Formula	Symmetry	System	Theory	Result	measured
SnBr2 (stannous bromide)	#62	-	rev-vdW-DF2	formation energy from the elements -0.80 eV per atom	formation enthalpy -260 kJ/mol (298 K)
Br3Cl2I	#15	no spin	rev-vdW-DF2	D_calc 3.28 g cm⁻³	-
SnTe (tin monotelluride)	#194	-	r²SCAN+rVV10	D_calc 6.35 g cm⁻³; ΔE vs. competing phases 68 meV/atom; cohesive energy of the solid 3.20 eV per atom; density of states at the Fermi energy 0.15 per eV per atom	SnTe (Fm-3m): density 6.44 g/cm³, cohesive energy 568 kJ/mol (heats of formation)
CaHf2N3	#164	-	r²SCAN+rVV10	width of the transparency window above the lowest plasmon 0.84 eV; bandwidth of hyperbolic dispersion 0.22 eV; chroma in the L*a*b* color space 32; perceptual lightness L* 46; CIE a* 32; b* 3	-
AgAs2Cd4Rb	#166	-	phonons alone in PBEsol, at 300 K	electron λ_mfp(300 K) 33.3 nm	-
PdPt2S6	#156	-	r²SCAN+rVV10	calculated band gap E_g 0.63 eV	-
F4HgSb	#1	-	r²SCAN	formation energy from the elements -2.07 eV per atom	-
AsCa2Cl5Ge	#156	-	r²SCAN+rVV10	conduction-band density of states effective mass 0.36 m0; effective electron mass m_n* in the direction of lowest mass 0.10 m0; energy separation to the next conduction band at the CBM 2.83 eV; density of states effective mass of holes m_dh 1.53 m0; hole effective mass in the lightest direction 0.42 m0; splitting between the top two valence bands at the VBM 0.00 eV	-
CTiV2	#139	-	GGA-PBE	calculated band gap E_g 0.00 eV	-
LiGaSiTe4	I-4	-	r²SCAN+rVV10	formation energy from the elements -0.40 eV per atom	-
Pd2ZnSb	Fm-3m	-	linear response in PBEsol	electron-phonon coupling parameter λ_el-ph 0.73	-
Ca2IrN2Ni	#139	-	r²SCAN+rVV10	solar absorptivity of a planar surface 50 %; negative of the ratio of the real to the imaginary part of the permittivity at 633 nm 0.13; reflectance (633 nm) 49 %	-